crystal & space group & case & functional & remark & result \\
\hline
BaCu$_2$O$_2$ & I4$_1$/amd & +1% axial strain in the [001] direction & r²SCAN & - & energy difference ΔE with respect to the unstrained lattice 0.470 meV per atom; axial stress under uniaxial loading (tensile positive) 0.935 GPa \\
Pt$_2$CoNiAl$_6$ & Pm & +1.5% equibiaxial strain in (001) & GGA-PBEsol & - & atomic volume 14.9 Å3/atom \\
BaAl$_2$Ga$_2$O$_7$ & P6$_3$/m & under 4.5 GPa & AM05 & - & average electron effective mass 0.37 mₑ \\
Ti$_6$Al$_2$O & Fm$\bar{3}$m & at the lattice parameters of Ti$_6$In$_2$O & GGA-PBEsol & - & B$_0$ 110 GPa \\
MgTiAg$_4$ & Cmmm & -1.5% axial strain in the [100] direction & EAM (force field) & doubtful: it relaxed to a cell whose proportions differ from the given one's by over 8% & energy difference ΔE with respect to the unstrained lattice 0.685 meV per atom; axial stress under uniaxial loading (tensile positive) -0.740 GPa \\
Rb$_2$VF$_4$ & I4/mmm & collinear up-up-down state & DFT-LDA & - & net spin moment 0.14 μ_B/atom \\
Ti$_3$Se$_4$ & C2/m & strained +1.2% in shear between [010] and [001] & GGA-PBEsol & doubtful & largest on-site spin moment 0.135 Bohr magnetons \\
Cu$_2$Al$_2$SeTe$_3$ & C2 & - & SG4 & - & harmonic mean of the directional hole effective masses 0.245 mₑ \\
LaPtInO$_6$ & P312 & - & MACE-MPA-0 (machine-learned potential) & without LO-TO splitting & top zone-centre optical mode 601 cm-1 \\
GeBiTe3 & P-31m & - & HSE06+D3(BJ) & - & computed E$_g$ 0.77 eV \\
tetragonal SnTiO3 & P4mm & - & GGA-PBEsol & - & elastic modulus C$_{13}$ 61.20 GPa; elastic modulus C$_{33}$ 56.42 GPa; elastic modulus C$_{44}$ 28.22 GPa; ν$_{VRH}$ 0.286; aggregate compressional wave velocity V$_P$ 4.819 km s⁻¹; polycrystalline shear wave velocity 2.639 km s⁻¹ \\
Mo$_2$PtCo$_5$ & Amm2 & - & PBEsol+DMFT & - & largest screened d-shell local moment in the paramagnetic phase 0.362 Bohr magnetons; maximum instantaneous local moment of a d shell 1.782 Bohr magnetons; quasiparticle mass enhancement 1.591 \\